## 10H-SiC in P3m1, In on Si's site
the study of a defect (r²SCAN, against HSE06's band edges) results
formation energy of the defect with the Fermi level at mid-gap, under growth conditions that favour it: 3.25 eV

## BeGeSb2 in I-42d, silver interstitial
the study of a defect (r²SCAN+rVV10, against HSE06's band edges) results
formation energy of the defect with the Fermi level at mid-gap, under growth conditions that favour it: 1.62 eV
energy to form the interstitial from its elemental reservoir at a mid-gap Fermi level: 1.62 eV

## Zr2TiO6 in P4_2/mnm, gallium substituting for titanium
the study of a defect (r²SCAN, against HSE06's band edges, with one trapped carrier's self-interaction removed) results
formation energy of the defect with the Fermi level at mid-gap, under growth conditions that favour it: 0.36 eV

## Mg2ZrO4 in C2/m, carbon interstitial
the study of a defect (r²SCAN, against HSE06's band edges) results
formation energy of the defect with the Fermi level at mid-gap, under growth conditions that favour it: 4.46 eV
energy to form the interstitial from its elemental reservoir at a mid-gap Fermi level: 4.46 eV

## BeZnGe2As4 in I-42m, bromine interstitial
the study of a defect (r²SCAN, against HSE06's band edges) results
formation energy of the defect with the Fermi level at mid-gap, under growth conditions that favour it: 3.76 eV
energy to form the interstitial from its elemental reservoir at a mid-gap Fermi level: 2.42 eV

## Ir3Si5 in P2_1/c, bromine interstitial
the study of a defect (r²SCAN, against HSE06's band edges) results
formation energy of the defect with the Fermi level at mid-gap, under growth conditions that favour it: 5.76 eV
energy to form the interstitial from its elemental reservoir at a mid-gap Fermi level: 4.68 eV

## Be2SnSiAs4 in I-4, Zr on Sn's site
the study of a defect (r²SCAN, against HSE06's band edges) results
formation energy of the defect with the Fermi level at mid-gap, under growth conditions that favour it: 1.72 eV
formation energy of the defect on its preferred site (Fermi level at midgap, most favourable chemical potentials): 1.72 eV

## CuGaSeS in I2_12_12_1, palladium substituting for gallium
the study of a defect (r²SCAN, against HSE06's band edges) results
formation energy of the defect with the Fermi level at mid-gap, under growth conditions that favour it: 1.10 eV

## KSO2Br in Pmmn, nitrogen substituting for oxygen
the study of a defect (r²SCAN+rVV10, against HSE06's band edges, with one trapped carrier's self-interaction removed) results
formation energy of the defect with the Fermi level at mid-gap, under growth conditions that favour it: 2.90 eV

## CuIn5S8 in F-43m, phosphorus substituting for sulfur
the study of a defect (r²SCAN, against HSE06's band edges, with one trapped carrier's self-interaction removed) results
formation energy of the defect with the Fermi level at mid-gap, under growth conditions that favour it: 1.36 eV

## wurtzite-derived Zn3WN4, tantalum substituting for tungsten
the study of a defect (r²SCAN, against HSE06's band edges) results
formation energy of the defect with the Fermi level at mid-gap, under growth conditions that favour it: 0.78 eV
formation energy of the defect on its preferred site (Fermi level at midgap, most favourable chemical potentials): 0.78 eV

## Cd2SnSiAs4 in I-4, lithium substituting for cadmium
the study of a defect (r²SCAN+rVV10, against HSE06's band edges) results
formation energy of the defect with the Fermi level at mid-gap, under growth conditions that favour it: 0.35 eV
formation energy of the defect on its preferred site (Fermi level at midgap, most favourable chemical potentials): 0.35 eV

## Sr2Bi2Se5 in P-3m1, sodium interstitial
the study of a defect (r²SCAN+rVV10, against HSE06's band edges) results
formation energy of the defect with the Fermi level at mid-gap, under growth conditions that favour it: 0.24 eV
energy to form the interstitial from its elemental reservoir at a mid-gap Fermi level: -1.71 eV

## CuCd2GaSe4 in I-42m, bromine interstitial
the study of a defect (r²SCAN+rVV10, against HSE06's band edges) results
formation energy of the defect with the Fermi level at mid-gap, under growth conditions that favour it: 2.33 eV
energy to form the interstitial from its elemental reservoir at a mid-gap Fermi level: 1.25 eV

## In4GeSe4 in Pa-3, interstitial H
the study of a defect (r²SCAN, against HSE06's band edges) results
formation energy of the defect with the Fermi level at mid-gap, under growth conditions that favour it: 0.94 eV

## HgCd2Se3 in Cc, Sn on Se's site
the study of a defect (r²SCAN+rVV10, against HSE06's band edges) results
formation energy of the defect with the Fermi level at mid-gap, under growth conditions that favour it: 0.94 eV
formation energy of the defect on its preferred site (Fermi level at midgap, most favourable chemical potentials): 0.94 eV

## Ca2Bi10O17 in P1, interstitial Al
the study of a defect (r²SCAN+rVV10, against HSE06's band edges) results
formation energy of the defect with the Fermi level at mid-gap, under growth conditions that favour it: 0.90 eV
energy to form the interstitial from its elemental reservoir at a mid-gap Fermi level: -4.23 eV

## wadsleyite (Mg2SiO4), arsenic substituting for silicon
the study of a defect (r²SCAN, against HSE06's band edges) results
formation energy of the defect with the Fermi level at mid-gap, under growth conditions that favour it: 1.23 eV

## polar orthorhombic ZrO2, aluminum interstitial
the study of a defect (r²SCAN, against HSE06's band edges) results
formation energy of the defect with the Fermi level at mid-gap, under growth conditions that favour it: -0.18 eV
energy to form the interstitial from its elemental reservoir at a mid-gap Fermi level: -0.68 eV

## Ca2MgO3 in P-3m1, Ag on Mg's site
the study of a defect (r²SCAN, against HSE06's band edges) results
formation energy of the defect with the Fermi level at mid-gap, under growth conditions that favour it: 0.31 eV
formation energy of the defect on its preferred site (Fermi level at midgap, most favourable chemical potentials): 0.31 eV

## PdGe64 in R-3m, gold interstitial
the study of a defect (r²SCAN, against HSE06's band edges) results
formation energy of the defect with the Fermi level at mid-gap, under growth conditions that favour it: 1.80 eV
energy to form the interstitial from its elemental reservoir at a mid-gap Fermi level: 1.80 eV

## Cd2SnSiP4 in I-4, boron substituting for silicon
the study of a defect (r²SCAN, against HSE06's band edges, with one trapped carrier's self-interaction removed) results
formation energy of the defect with the Fermi level at mid-gap, under growth conditions that favour it: 1.23 eV
formation energy of the defect on its preferred site (Fermi level at midgap, most favourable chemical potentials): 1.23 eV

## YScO3 in Ibca, interstitial Ni
the study of a defect (r²SCAN, against HSE06's band edges) results
formation energy of the defect with the Fermi level at mid-gap, under growth conditions that favour it: 2.30 eV
energy to form the interstitial from its elemental reservoir at a mid-gap Fermi level: 2.30 eV

## MgS in F-43m, Li on Mg's site
the study of a defect (r²SCAN, against HSE06's band edges, with one trapped carrier's self-interaction removed) results
formation energy of the defect with the Fermi level at mid-gap, under growth conditions that favour it: 0.36 eV